Task: estimate the r2SCAN+rVV10 result for monoclinic PON (phosphorus oxynitride) (C2).
Answer: net magnetic moment μ 0.00 μ_B/atom

Q: What does r2SCAN give for CuAu-ordered GaAlAs2?
A: The volumetric mass density is 4.48 g/cm^3, the decomposition energy ΔEd (compound minus competing phases) is 4 meV/atom and the E_coh is 3.58 eV atom⁻¹.

Q: What does r2SCAN give for tetragonal YRu4B4 (P42/nmc)?
A: The formation energy is -0.49 eV atom⁻¹.

Task: estimate the r2SCAN result for tetragonal ThNbAsH (P4/nmm).
Answer: atomic volume 17.8 Å³/atom

Q: What does r2SCANh give for hexagonal CsScSe2 (P63/mmc)?
A: The calculated minimum vertical gap between the valence and conduction bands is 3.07 eV and the volumetric mass density is 4.79 g/cm^3.

Task: estimate the DD-r2SCANH result for monoclinic Na2H2S3O10F2 (P2/c).
Answer: calculated bandgap energy 11.11 eV

Task: estimate the HSE06+D3 result for orthorhombic FeSc2CrN4 (Fmmm).
Answer: calculated minimum vertical gap between the valence and conduction bands 1.74 eV and volumetric mass density 5.31 g/cm^3

Task: estimate the PBE result for orthorhombic Ta2Mo3B4 (Immm).
Answer: net magnetic moment μ 0.00 μ_B/atom

Q: What does DD-r2SCANH with spin-orbit coupling give for trigonal Cs2ThCl6 (P-3m1)?
A: The offset of the lowest direct gap above the band gap computed with DD-r²SCANH is 0.00 eV.

Q: What does PBE give for K3As7 (R3m)?
A: The formation energy is -0.33 eV atom⁻¹.

Task: estimate the r2SCAN result for CsYF4 (Fmmm).
Answer: formation energy -3.95 eV atom⁻¹

Task: estimate the r2SCAN result for NbMnP (Pnma).
Answer: K0 183 GPa